Measurements on CdSe0.4Te0.6 (alloy) find a band gap of 1.32 eV (minimum of gap versus composition). Calculations on orthorhombic Cd₅Se₂Te₃ (space group Imm2, #44) with TASK yield a calculated largest Eg near the Fermi energy of 1.740 eV and a calculated occupied-unoccupied gap of 1.740 eV.
Calculations on Ga2Sc3AlN4P2 (space group Cm) with PBEsol yield an electron band mass of 0.46 mₑ.
With r2SCAN, we obtain for Te on the W site in beta-WO₃ (space group Pbcn, #60) (1 out of 8) (remark: doubtful: two programs disagree under PBEsol) a substitution energy of 5.75 eV.
With r2SCAN, we obtain for the monoclinic PdAuAg₄(010) surface (space group C2/m, #12) (6.1 Å slab) (remark: doubtful) a workfunction of 4.47 eV.
With HSEsol, we obtain for a neutral Y vacancy defect in hexagonal YRh₃Cu₂ (space group P6/mmm, #191) (36-atom simulation cell) a DOS near EF (about ±0.4 eV) of 0.700 states/eV per atom.
With HSE06, we obtain for AlB2-type MgB2 (space group P6/mmm) a DOS near EF (about ±0.4 eV) of 0.172 states/eV per atom.
Calculations on the tetragonal GdAu₂Si₂(100) surface (space group I4/mmm, #139) (6.3 Å slab) with PET-OMat-S (machine-learned potential) yield a surface energy of 1.49 J m⁻².
With BEEF-vdW, we obtain for tetragonal Ti₂Pt₂Cu₂InAl (space group P-4m2, #115) a DOS near EF (about ±0.4 eV) of 0.484 states/eV per atom.